Computed values

## GaInO3 (Cmcm)
GGA-PBEsol results
calculated band gap E<sub>g</sub>: 1.09 eV
experiment: GaInO3 (β-Ga2O3 type, C2/m): band gap = 3.3 eV (approximate)

## AuSbO<sub>2</sub> (R-3m), (0001) in-plane biaxial strain of -2%
HSE results
calculated band gap E<sub>g</sub>: 0.80 eV

## CdI2-type SiS<sub>2</sub>, sheared by +4.5% between the [0001] and [11-20] axes
HSE06+D3 results
calculated band gap E<sub>g</sub>: 2.21 eV

## NbB<sub>2</sub> (R-3m)
HSE results
calculated band gap E<sub>g</sub>: 0.00 eV
experiment: NbB2 (phase not stated): band gap = 0 eV (metallic, no gap)

## Sn<sub>3</sub>Si<sub>2</sub>GeN<sub>8</sub> (Cm), at 10 gigapascals
DD-RSH-CAM results
calculated band gap E<sub>g</sub>: 3.10 eV

## Au2CdGeS4 (Pmn21)
TPSSh results
calculated band gap E<sub>g</sub>: 1.86 eV

## Ru<sub>2</sub>LaSrGe<sub>2</sub> (P4mm), sheared by +6.75% between the [100] and [001] axes
HSE results
calculated band gap E<sub>g</sub>: 0.00 eV

## NbTlBa<sub>2</sub>O<sub>6</sub> (C2/m)
r2SCANh results
calculated band gap E<sub>g</sub>: 3.43 eV

## weberite-type NbLa<sub>3</sub>O<sub>7</sub> (Pnma)
HSE results
calculated band gap E<sub>g</sub>: 4.48 eV
experiment: NbLa3O7 (phase not stated): band gap = 3.9 eV (powder)

## TaTiRuO<sub>6</sub> (P4<sub>2</sub>nm)
HSE results
calculated band gap E<sub>g</sub>: 1.71 eV

## SO2 (Aea2), at 2 GPa
TM results
calculated band gap E<sub>g</sub>: 2.63 eV

## NiSrGe<sub>3</sub> (I4mm)
r²SCAN results
calculated band gap E<sub>g</sub>: 0.00 eV

## Cd<sub>3</sub>HgS<sub>3</sub>Te (P3m1), in the HgMg<sub>3</sub>S<sub>3</sub>Te lattice
HSE results
calculated band gap E<sub>g</sub>: 0.32 eV

## Nb<sub>3</sub>TiCN<sub>3</sub> (P3m1), +1.6% biaxial strain in (0001), no Poisson relaxation
OFR2 results
calculated band gap E<sub>g</sub>: 0.00 eV

## HgCu<sub>2</sub>SiSeTe<sub>3</sub> (Cm), +3% biaxial strain in (100), no Poisson relaxation
GGA-PBEsol results
calculated band gap E<sub>g</sub>: 0.00 eV

## In<sub>4</sub>AuNiLa<sub>12</sub> (P-62m)
HSE results
calculated band gap E<sub>g</sub>: 0.00 eV